Simulation summary

Compound & Space group & Case & Theory & Result \\
\hline
SnSbAsSe & R3m & 119Sn Mössbauer spectrum & r2SCAN+rVV10 & δ(Sn) relative to CaSnO3 or SnO2 3.03 mm/s; QS(Sn) 1.29 mm/s; main component Vzz of the EFG tensor at Sn -15.5 ×10²¹ V/m²; EFG asymmetry parameter η at the Sn site 0.00 \\
Mg4In3Sn & Pmma & 119Sn Mössbauer spectrum & DFT (r2SCAN) & δ(Sn) relative to CaSnO3 or SnO2 2.42 mm/s; QS(Sn) 0.67 mm/s; main component Vzz of the EFG tensor at Sn -7.33 ×10²¹ V/m²; EFG asymmetry parameter η at the Sn site 0.79 \\
KSnI2Br & P2_1/m & 119Sn Mössbauer spectrum & r2SCAN+rVV10 & δ(Sn) relative to CaSnO3 or SnO2 3.85 mm/s; QS(Sn) 0.54 mm/s; main component Vzz of the EFG tensor at Sn -6.57 ×10²¹ V/m²; EFG asymmetry parameter η at the Sn site 0.06 \\
Ni3Sn & Fm-3m & 119Sn Mössbauer spectrum & DFT (r2SCAN) & δ(Sn) relative to CaSnO3 or SnO2 1.28 mm/s; QS(Sn) 0.00 mm/s \\
CaSnP4O12 & C2/c & 119Sn Mössbauer spectrum & DFT (r2SCAN) & δ(Sn) relative to CaSnO3 or SnO2 4.67 mm/s; QS(Sn) 0.16 mm/s; main component Vzz of the EFG tensor at Sn -1.76 ×10²¹ V/m²; EFG asymmetry parameter η at the Sn site 0.90 \\
Ca5Sn2Bi & I4/mcm & 119Sn Mössbauer spectrum & DFT (r2SCAN) & δ(Sn) relative to CaSnO3 or SnO2 1.85 mm/s; QS(Sn) -1.81 mm/s; main component Vzz of the EFG tensor at Sn 21.7 ×10²¹ V/m²; EFG asymmetry parameter η at the Sn site 0.24 \\
HfTa2Sn & P2_1/m & 119Sn Mössbauer spectrum & DFT (r2SCAN) & δ(Sn) relative to CaSnO3 or SnO2 1.58 mm/s; QS(Sn) 0.24 mm/s; main component Vzz of the EFG tensor at Sn 2.55 ×10²¹ V/m²; EFG asymmetry parameter η at the Sn site 0.97 \\
CaIr3Sn2 & P6/mmm & 119Sn Mössbauer spectrum & DFT (r2SCAN) & δ(Sn) relative to CaSnO3 or SnO2 1.42 mm/s; QS(Sn) 1.24 mm/s; main component Vzz of the EFG tensor at Sn -15.0 ×10²¹ V/m²; EFG asymmetry parameter η at the Sn site 0.00 \\
Mg3SnSe4 & I-42m & 119Sn Mössbauer spectrum & r2SCAN+rVV10 & δ(Sn) relative to CaSnO3 or SnO2 3.98 mm/s; QS(Sn) -0.02 mm/s; main component Vzz of the EFG tensor at Sn 0.22 ×10²¹ V/m²; EFG asymmetry parameter η at the Sn site 0.00 \\
La2ScSn2 & P4/mbm & 119Sn Mössbauer spectrum & DFT (r2SCAN) & δ(Sn) relative to CaSnO3 or SnO2 1.86 mm/s; QS(Sn) -1.29 mm/s; main component Vzz of the EFG tensor at Sn 15.4 ×10²¹ V/m²; EFG asymmetry parameter η at the Sn site 0.28 \\
Ag7Zn5Sn & Imm2 & 119Sn Mössbauer spectrum & DFT (r2SCAN) & δ(Sn) relative to CaSnO3 or SnO2 2.83 mm/s; QS(Sn) -0.40 mm/s; main component Vzz of the EFG tensor at Sn 4.61 ×10²¹ V/m²; EFG asymmetry parameter η at the Sn site 0.52 \\
Nb6InSn & Amm2 & 119Sn Mössbauer spectrum & DFT (r2SCAN) & δ(Sn) relative to CaSnO3 or SnO2 1.45 mm/s; QS(Sn) 0.09 mm/s; main component Vzz of the EFG tensor at Sn -0.95 ×10²¹ V/m²; EFG asymmetry parameter η at the Sn site 0.94 \\
Cs2KSnF8 & P2/m & 119Sn Mössbauer spectrum & DFT (r2SCAN) & δ(Sn) relative to CaSnO3 or SnO2 -0.25 mm/s; QS(Sn) -0.55 mm/s; main component Vzz of the EFG tensor at Sn 6.24 ×10²¹ V/m²; EFG asymmetry parameter η at the Sn site 0.64 \\
Y2IrSn & P4/mmm & 119Sn Mössbauer spectrum & DFT (r2SCAN) & δ(Sn) relative to CaSnO3 or SnO2 2.10 mm/s; QS(Sn) 1.41 mm/s; main component Vzz of the EFG tensor at Sn -17.0 ×10²¹ V/m²; EFG asymmetry parameter η at the Sn site 0.00 \\
ThBeSn & P6_3/mmc & 119Sn Mössbauer spectrum & DFT (r2SCAN) & δ(Sn) relative to CaSnO3 or SnO2 1.60 mm/s; QS(Sn) 0.14 mm/s; main component Vzz of the EFG tensor at Sn -1.73 ×10²¹ V/m²; EFG asymmetry parameter η at the Sn site 0.00 \\
Rb3PaSn2Te6 & C2/m & 119Sn Mössbauer spectrum & r2SCAN+rVV10 & δ(Sn) relative to CaSnO3 or SnO2 3.66 mm/s; QS(Sn) 0.14 mm/s; main component Vzz of the EFG tensor at Sn -1.69 ×10²¹ V/m²; EFG asymmetry parameter η at the Sn site 0.13 \\